crystal  symmetry  case  theory  maximum dynamically screened moment of a d shell in the paramagnetic state [μ_B]  maximum instantaneous local moment of a d shell [μ_B]
hexagonal triiron silicide  P6_3/mmc, No. 194  In substitutional on Si (InSi), 16.7% In substitution  PBEsol+DMFT  1.198  2.056